{"formula": "CdTe (F-43m) with P on 3.12% of the Te sites (4.5×10²⁰ cm⁻³)", "case": "periodic array of neutral dopants, at the undoped r2SCAN+rVV10 lattice, site symmetry -43m", "xc": "DFT-r2SCAN", "remark": "not checked against measurements", "mean P nearest-neighbour bond length [Å]": 2.506, "P offset from the regular lattice position [Å]": 0.00, "mean radius R_1 of the replaced atom's first coordination shell in the dopant-free host [Å]": 2.822}